Calculated properties

Formula & Symmetry & Method & Remark & ΔH$_{mix}$ relative to Ta$_2$VN$_3$ (P$\bar{6}$) and Ta$_2$NbN$_3$ (P$\bar{6}$) [meV atom⁻¹] \\
\hline
Ta4NbVN6 & P-6 & rSCAN & doubtful: it includes the strain energy of another functional's geometry & 1.033 \\